Computed values

zinc-blende SiGe, C in an interstitial position (Cᵢ), ordered alloy, total magnetic moment 1 μB for q = +1 and 0 μB for q = 0 by DD-r²SCAN (remark: such values missed their lab check) → vertical photoluminescence energy for electron capture at charge +1 0.71 eV, E_opt (vertical), electron photoionization to the conduction band from charge 0 0.93 eV, vertical optical emission energy, defect to valence band, charge 0 before capture 0.17 eV, vertical valence-band-to-defect transition energy, initial charge +1 0.38 eV
non-crystalline InGaZnO₄ formed by cooling at 270 kelvin per picosecond, In atom (bonded to 6 O; 2.69 Å from the defect) at an O vacancy (charge +2; the missing O was bonded to 3 In and 1 Ga; nearest metals In at 2.2 Å, In at 2.3 Å, Ga at 2.3 Å, In at 2.7 Å and In at 3.4 Å) by HSE06 on r²SCAN geometries (remark: such values missed their lab check, which had only other elements; a learned potential made the glass; the structure isn't a minimum in HSE06) → indium-115 quadrupolar coupling C_Q -158 MHz
Ag in Fm-3m, Mo on Ag's site by RPBE (remark: the same calculation in PBEsol missed its lab check) → isotropic elastic dipole (positive for lattice expansion) -0.2 eV
the gas-phase dissociative electron attachment e⁻ + Sn(OH)2 → Sn(OH) + OH⁻ by r²SCAN-D4//ωB97X-D3(BJ) (remark: not checked against measurements) → thermochemical threshold at 0 K 2.43 eV
MoO(C₂H₅)F₃ + H → MoOF₃ + C₂H₆ reaction with all species adsorbed on Mo(110) by optB88-vdW//rev-vdW-DF2 (remark: the same calculation in rev-vdW-DF2 missed its lab check) → reaction barrier referenced to the separately adsorbed reactants 1.08 eV
gas-phase reaction Sc(tfac)3 → Sc(tfac)2 + tfac, tfac: trifluoroacetylacetonato by a collision-limit estimate on PBE0-D3(BJ) (remark: not checked against measurements; the functionals disagree widely) → maximum possible log10 k∞ at 200 °C, k∞ in s⁻¹ -26.6, maximum possible log10 k∞ at 300 °C, k∞ in s⁻¹ -18.3, maximum possible log10 k∞ at 400 °C, k∞ in s⁻¹ -12.4
bare Ru(0001) surface, reaction [C2H3O2]* + TiCl4 → Cl* + [C2H3O2]TiCl3* at a full inhibitor layer of acetic acid (bound by AcOH → C2H3O2* + ½ H2; 7.6 per nm²), A = 1.57 nm², P = 10 Pa by transition-state theory on rev-vdW-DF2//r²SCAN+rVV10 (remark: not checked against measurements; the adsorbed precursor is ionized, so this holds only at about one per cell; with estimated vibrations) → Arrhenius activation energy Ea with the adsorbed state as initial state, T = 250 °C 2.05 eV, log10 of the first-order rate constant for reaction of the adsorbed species, in s⁻¹, at 250 °C -8.0
ZrCl₄ adsorbed on the (0001) face of β-Si₃N₄ carrying 6.0 × 10¹⁴ cm⁻² NH₂ and 6.0 × 10¹⁴ cm⁻² NH, not dissociated, surface concentration 0.67E14 cm-2 by rev-vdW-DF2//r²SCAN+rVV10 (remark: not checked against measurements) → adsorption energy (negative if bound) -1.12 eV
gas-phase reaction NiBr2 + SiH4 → NiHBr + SiH3Br by transition-state theory on r²SCAN-D4//PBE0-D3(BJ) (remark: not checked against measurements; the saddle lies below the separated products; the program warned about an electronic state; oxidative addition wasn't searched) → log10 of the pseudo-first-order rate constant in s⁻¹ at 100 Pa of co-reactant and 200 °C -1.4, log10 of the pseudo-first-order rate constant in s⁻¹ at 100 Pa of co-reactant and 300 °C -0.4, log10 of the pseudo-first-order rate constant in s⁻¹ at 100 Pa of co-reactant and 400 °C 0.4
gaseous SnFCl2⁺, singlet, cation of: dichlorofluorotin by ωB97X-D3(BJ) → Hirshfeld partial charge on tin 1.03 e, Hirshfeld partial charge on fluorine -0.18 e, Hirshfeld charge on each Cl atom 0.08 e
cyclo[CH₂CH₂CH₂CH₂CH₂CH₂CH₂CH₂]* on Ir(211) by r²SCAN+rVV10//rev-vdW-DF2 (remark: the same calculation in rev-vdW-DF2 missed its lab check) → adsorption energy E_ads (negative = bound) -1.28 eV, formation energy relative to CH₄(g) and H₂(g) 4.91 eV
bare Cu(111) versus amorphous SiO2 with 4.1 OH per nm², initial uptake of tetraisopropoxohafnium after the inhibitor acetylacetone (enol) (100 Pa; a layer with a one-molecule gap in each cell wherever it stays), precursor at 10 Pa by transition-state theory on optB88-vdW//r²SCAN+rVV10 (no better than guessing on published processes) (remark: r2SCAN+rVV10 missed its lab check on sticking probabilities; first steps on ideal surfaces, not a film's selectivity; one patch of a glass that a learned potential made; the limits are for a further step that takes 1 s or no time; the slab has a lower form; this approach missed its lab check on selectivity; uptake on Cu(111) may be too low) → lower limit of log_10[R_uptake(Cu(111))/R_uptake(SiO₂)] at 250 °C -1.0, lower limit of log_10[R_uptake(Cu(111))/R_uptake(SiO₂)] at 350 °C -2.1, log10(uptake rate on Cu(111) / uptake rate on SiO₂) at 250 °C, upper limit 0.0, log10(uptake rate on Cu(111) / uptake rate on SiO₂) at 350 °C, upper limit -0.1